Calculated properties

CH3C(O)CHC(CH2)O adsorbed on the Rh(111) surface by rev-vdW-DF2 → nearest-neighbour C_ads–Rh_surf distance 2.13 angstrom, nearest-neighbour O_ads–Rh_surf distance 2.05 angstrom, maximum C–C bond distance in the adsorbate 1.50 angstrom, maximum C–O bond distance in the adsorbate 1.32 angstrom
CHOH(ads) on RhAl(110) with Al/Rh termination by rev-vdW-DF2 → nearest-neighbour C_ads–Rh_surf distance 1.95 angstrom, C–H bond distance in the adsorbate 1.10 angstrom, C–O bond distance in the adsorbate 1.32 angstrom, O–H bond distance in the adsorbate 1.00 angstrom